DFT results

Task: estimate the ωB97M-V//ωB97X-D3(BJ) result for the product complex of the gas-phase protolysis Rh(EtCp)(CO)2 + HCl → RhCl(CO)2 + EtCpH (singlet; EtCpH: 1-ethylcyclopentadiene) (remark: not checked against measurements).
Answer: enthalpy at 298 K relative to the separated reactants -25.4 kJ/mol